Computed values

compound, space group, system, method, remark, result, measured
ZnCN2, R-3m, +1% uniaxial strain along [1-100], r2SCAN+rVV10, -, cell parameter a 3.243 angstrom; c-axis length 14.01 angstrom; crystallographic density Dx 4.144 g/cc; mean distance to the closest neighbouring atom 1.462 angstrom; shortest N–neighbor distance in the first coordination shell 1.228 angstrom; longest N bond length in the first coordination shell 1.228 angstrom, -
Sc6TeO12, R-3, at 12 GPa, HSE06, -, volume per atom 10.7 A^3/atom, -
InRh2Mn, P4/mmm, -, WC, -, D(E) averaged from about 0.2 eV below to about 0.2 eV above EF 0.708 states/eV per atom; mean Fermi speed 2.390 10⁵ m/s; spin polarization near EF 69.06 %; maximum site-projected spin moment 3.645 Bohr magnetons, -
Zr7Sc, Immm, -, r2SCAN, -, volume per atom 23.5 A^3/atom, -
Co2B, I4/mcm, -, r2SCAN, doubtful: two programs disagree under PBEsol, total magnetic moment per atom 0.89 Bohr magnetons per atom, "saturation moment per atom 0.507 μB (Al2Cu type, bulk magnetic measurements)"
La2MgCaO5, Immm, -, r2SCAN, -, volume per atom 14.7 A^3/atom, -
Ir2Co4PtGeSi4, I4mm, -, MACE-MPA-0 (machine-learned potential), -, volume per atom 12.1 A^3/atom, -
C10H10Fe, P21/c, at 1 GPa, rVV10, -, volume per atom 8.3 A^3/atom, -